An O atom (of a hydroxyl; neighbours Zn at 2.03 Å (which has 4 O), In at 2.23 Å (5 O), In at 2.24 Å (6 O); H at 0.969 Å; 0.97 Å from the defect) at interstitial H (charge +1; as a hydroxyl; nearest metals Zn at 2.3 Å, In at 2.4 Å, In at 2.6 Å, In at 2.7 Å and In at 3.5 Å) in amorphous indium gallium zinc oxide with an atomic ratio of In:Ga:Zn = 3:2:1 was studied in r2SCAN with half a core hole (remark: such values missed their lab check; a learned potential made the glass), where its shift of the onset of the O K-edge absorption (relative to the same atom without the defect) equals 2.38 eV and its shift of the centroid of the O K-edge absorption (relative to the same atom without the defect) equals 1.32 eV.
Within RPBE on rescaled rev-vdW-DF2 geometries, a substitutional iridium impurity on a host site 2.2 Å below the stepped (211) face of rhodium (remark: the same calculation in rev-vdW-DF2 missed its lab check on pure metals) is found to have a substitution energy (Ir taken from solid Ir, Rh returned to solid Rh) of -0.07 eV and a segregation energy (from the like site 4.5 Å deep, negative if this site is favored) of 0.00 eV.
Within HSE06 ΔSCF on r2SCAN+rVV10 geometries, an O atom (in CH3O3S; bonded to S) of the adsorbed product of the step OH* + MeSO3H → O3SMe* + H2O on hydroxylated α-cristobalite SiO2(101) (single silanols, 4.9 OH/nm²) (adsorbed at a surface density of 0.61 × 10¹⁴ per cm²) (remark: not checked against measurements; the product may have lower forms) is found to have a core-level O 1s binding-energy shift (relative to O bonded to S in gaseous MeSO3H) of -0.23 eV.
the RuOF3I···AlFI2 product complex formed by gas-phase ligand exchange between RuOF4 and AlI3 (2S+1 = 1) was studied in ωB97X-D3(BJ), where its Al-F distance (bond that the reaction forms) equals 1.74 Å and its Al-F Mayer bond order (bond that the reaction forms) equals 0.73.
Within r2SCAN+rVV10, the 5-cation-layer free-standing R3 HfO2(111) slab (indexed on a 5.1 × 5.1 × 5.1 Å cell, with 2 × (O replaced by NH) on each face per 44 Å² cell, faces named by its polarization as cut) (remark: not checked against measurements; the film left that phase as it relaxed, and what it became depends on the search; sensitive to the arrangement of H) is found to have a vacuum level at the polarization's positive face minus that at its negative face of 0.00 eV.
HfSi2(110) (space group Cmcm) (C49 phase (c < a < b setting), 17.7 Å thick slab cleaved across a 0.70 Å interplanar gap, Si termination on both faces, 3.64 × 15.05 Å reconstruction, Si atom 0.49 Å beneath the topmost atom of one surface) was studied in DFT-r2SCAN (remark: r2SCAN probably overstates the clean faces' magnetism; may depend on the slab's thickness; the slab may have begun to change phase, so it may depend on the thickness), where its Bader charge equals -0.87 e, its shortest Si-Si distance equals 2.358 Å and its atomic magnetic moment equals 0.00 μB.
Within HSE06 on r2SCAN geometries, an O atom (bonded to 1 In and 3 Zn; 2.51 Å from the defect) at an O vacancy with one H 4.1 Å away (charge -1; as H on metal; the missing O was bonded to 1 In and 3 Zn; the metals nearest to the vacant site are In at 1.4 Å, Zn at 1.8 Å, Zn at 2.1 Å, Zn at 2.7 Å and Zn at 3.3 Å) in indium zinc oxide (amorphous, 1 In per 3 Zn) (remark: such values missed their lab check; a learned potential made the glass; it may ionize in a larger cell; metals trap two of the electrons, and in HSE06 such forms are almost never as stable as charge +1) is found to have a quadrupole coupling C_Q of ¹⁷O of -1.25 MHz.
Within DFT-HSE06, Be(Zr) in baddeleyite (ZrO2) (charge -1, spin 1/2, about C1 symmetry, nucleus: Zr with 7 O at 2.03 to 2.29 Å, 4.25 Å from the atom with the most spin) (remark: this charge is never the stable one) is found to have a quadrupole coupling eQVzz/h of ⁹¹Zr of 24.9 MHz, a field-gradient asymmetry η of 0.39, a net spin on the atom (in its Voronoi cell) of 0.009 electrons, a net s spin on the atom (in its PAW sphere) of 0.003 electrons, a net p spin on the atom (in its PAW sphere) of 0.003 electrons and a net d spin on the atom (in its PAW sphere) of 0.002 electrons.
Within DFT-r2SCAN, N(O) in bixbyite In2O3 (space group Ia-3) (total magnetic moment 0 μB for q = +1 and 1 μB for q = 0) (remark: one charge is never the lowest (negative U); one vibration describes it poorly; such values missed their lab check) is found to have an effective phonon energy (charge +1, along the +1/0 configuration coordinate) of 52 meV and an effective phonon energy (charge 0, along the +1/0 configuration coordinate) of 35 meV.
Within RPBE//r2SCAN+rVV10, the etch reaction CuCl2(s) + 2 Hacnac(g) → Cu(acnac)2(g) + 2 HCl(g) (acnac = 4-iminopent-2-en-2-olate) of CuCl2 bulk (space group C2/m) (remark: only r2SCAN+rVV10 has a lab check's verdict) is found to have an overall reaction energy per atom removed of 0.69 eV.
Ti(N(CH3)2)3Cp adsorbed on Si-terminated C54-TiSi2(111) precovered with 8.8 Cl per nm² (1.82 nm² surface supercell) was studied in r2SCAN+rVV10//rev-vdW-DF2 (remark: the same calculation in rev-vdW-DF2 missed its lab check on clean surfaces; may include a further rebuilding of the surface), where its formation energy (against Ti(N(CH3)2)3Cp(g)) equals -0.78 eV.
Within PBEsol on r2SCAN geometries, interstitial B (1.2 Å outside the electrode's outer plane; nearest its centre are B at 0.0 Å, O at 1.4 Å and O at 1.4 Å) in a stack of monoclinic ZrO2(010) slab contacted on both sides by TiN(001), with a surplus of 5.5 O atoms nm⁻² (remark: atoms' shifts narrowly missed their lab check; one small model of the interface; includes a wider rearrangement of the stack) is found to have an initial-state N 1s binding-energy shift caused by the defect (one atom 3.3 Å from the defect's centre, the lower in value of 2 sorts there) of -0.14 eV, an initial-state N 1s binding-energy shift caused by the defect (one atom 3.3 Å from the defect's centre, the higher in value of 2 sorts there) of 0.16 eV, an initial-state O 1s binding-energy shift caused by the defect (one atom 3.3 Å from the defect's centre) of -0.07 eV and an initial-state Ti 2p binding-energy shift caused by the defect (one atom 3.5 Å from the defect's centre) of 0.08 eV.
the oxidative addition reaction IrCl3 + CH3CH2I → Ir(C2H5)Cl3I in the gas phase was studied in PBE0-D3(BJ)//ωB97X-D3(BJ) (remark: the same calculation in ωB97M-V missed its lab check on transition metals' reaction enthalpies; strong spin-orbit coupling is left out; the path may end in a higher isomer of the product), where its reaction enthalpy at 298 K equals -91.5 kJ/mol.
Within HSE06 on r2SCAN geometries, an In atom (bonded to 5 O; 2.42 Å from the defect) at an O vacancy with one H 3.5 Å away (charge -1; as H on metal; the missing O was bonded to 1 In, 1 Ga and 1 Zn; the metals nearest to the vacant site are Zn at 1.7 Å, In at 1.9 Å, In at 2.4 Å, Zn at 3.3 Å and In at 3.4 Å) in amorphous indium gallium zinc oxide with an atomic ratio of In:Ga:Zn = 2:1:2 (remark: such values missed their lab check, which had only other elements; a learned potential made the glass; it may ionize in a larger cell; metals trap two of the electrons, and in HSE06 such forms are almost never as stable as charge +1) is found to have a quadrupole coupling C_Q of ¹¹⁵In of 273 MHz.
Within RPBE on r2SCAN geometries, the recoil ejection of Ti from the surface of bare rutile TiO2 (110) slab (Ti atom 1.44 Å below the topmost atom, with 5 Ti-O bonds to the surface, recoil along the outward surface normal, 1.15 nm² cell, 0 K) (remark: not checked against measurements; the free atom's calculated spin isn't the real one's) is found to have a frozen-atom removal energy (to take neutral Ti far away with every atom frozen) of 19.14 eV.
Ta on Ga's site in GaAl3P4 (space group P-43m) (an ordered alloy) was studied in DFT-HSE06 (remark: spin-orbit coupling matters here, and is left out; less sure for a partly filled d or f shell), where its transition level above valence band (+2/+1) equals 0.58 eV, its transition level below conduction band (+2/+1) equals 1.72 eV, its transition level above valence band (+1/0) equals 1.24 eV and its transition level below conduction band (+1/0) equals 1.07 eV.
Within ωB97X-D3(BJ), the gas-phase transition state for the protolysis AlH(CH3)2 + CH3C(O)OH → AlH(CH3C(O)O)(CH3) + CH4 (reaction path with spin multiplicity 1) is found to have a H-C distance (forming bond) of 1.46 Å and a H-C Mayer bond order (forming bond) of 0.41.
Within PBEsol with a finer k-mesh on r2SCAN+rVV10 geometries, a shorted capacitor of polar (Pca21) ZrO2 (111) between Ru(0001) electrodes (6 cation planes thick, hcp Ru strained to fit the film, abrupt single-domain model, polarization counted from cubic fluorite, with 1/2 F added for each outermost cation at its top interface, polarized toward the top interface) (remark: not checked against measurements; the film became distorted at an interface; includes any change in the interface's reconstruction) is found to have an energy change from the stoichiometric interface (relative to F2 at 0 K, uncorrected) of -3.37 eV per F added.
An O atom (bonded to 3 Ga; 3.47 Å from the defect) at interstitial H (charge +1; as a hydroxyl; nearest metals Ga at 2.4 Å, Ga at 2.5 Å, Ga at 2.6 Å, Ga at 2.8 Å and Ga at 3.1 Å) in indium gallium oxide (amorphous, 1 In per 5 Ga) was studied in LAK on r2SCAN geometries (remark: such values missed their lab check; a learned potential made the glass; includes a lasting rearrangement of the glass), where its quadrupole coupling C_Q of ¹⁷O equals 5.09 MHz.
Vacancy-assisted antimony migration in Al (space group Fm-3m) (substitutional on the Al site, paired with V_Al) was studied in optB86b-vdW on r2SCAN geometries (remark: not checked against measurements), where its migration barrier (in all three dimensions) equals 0.58 eV, its top of the highest hop in which the guest moves (above the lowest guest-vacancy pair) equals 0.30 eV and its solute-vacancy binding energy (positive if they attract) equals 0.33 eV.
Scandium-vacancy-assisted migration of scandium-site yttrium in cubic Sc2O3 (space group Ia-3) (path: the lowest for long-range travel along one line, charge -3) was studied in DFT-PBEsol (remark: a rival form or path lies close; not checked against measurements), where its migration volume (positive if pressure raises the barrier) equals 0.6 Å³, its slope of the migration barrier with tensile biaxial strain in the (001) plane (minimum over orientations) equals -131 meV/%, its slope of the migration barrier with tensile biaxial strain in the (001) plane (maximum over orientations) equals 109 meV/%, its slope of the migration barrier with tensile strain under uniaxial stress along [110] (minimum over orientations) equals -127 meV/% and its slope of the migration barrier with tensile strain under uniaxial stress along [110] (maximum over orientations) equals 74 meV/%.
the gas-phase dissociation Y(OH)(OEt)2 → Y(OH)(OEt) + OEt was studied in CCSD(T)//ωB97X-D3(BJ) (remark: not checked against measurements; a structure keeps a stray imaginary mode), where its bond dissociation energy at 0 K equals 4.83 eV.
Within r2SCAN on HSE06 geometries, Ga on Hf's site next to a vacancy of O in HfZrO4 (space group Pc) (polar orthorhombic phase, Hf and Zr in alternate (001) planes, charge +2, spin 1/2, on the O site with 2 Hf and 1 Zr at a mean 2.11 Å, about C1 symmetry, nucleus: Hf with 7 O at 2.01 to 2.41 Å, 2.41 Å from the atom with the most spin) (remark: the isotropic part lacks core polarization) is found to have an isotropic ¹⁷⁷Hf hyperfine coupling a of -9.57 MHz and an axial ¹⁷⁷Hf hyperfine coupling b (A∥ = a + 2b) of -0.68 MHz.
the cleavage of the Si–N bond in the cluster model Si(OSiH3)(NH2)2–NHSiH3 of silicon oxynitride by HF2⁻ and NH4⁺ in water (extra explicit H2O: 3, etchant: 1 mol/L, preassociated, mechanism: associative) was studied in ωB97M-V/C-PCM//B3LYP-D4 (remark: this method missed its lab check), where its Gibbs energy of the third intermediate relative to the separated reactants (adduct, 25 °C) equals -47.0 kJ/mol, its Gibbs energy of the fourth transition state relative to the separated reactants (2 H transfers, 25 °C) equals -0.4 kJ/mol, its Gibbs energy of the fourth intermediate relative to the separated reactants (adduct, 25 °C) equals -12.9 kJ/mol, its Gibbs energy of the fifth transition state relative to the separated reactants (Si-N breaks, 25 °C) equals -0.5 kJ/mol and its Gibbs energy of the product complex relative to the separated reactants (25 °C) equals -89.9 kJ/mol.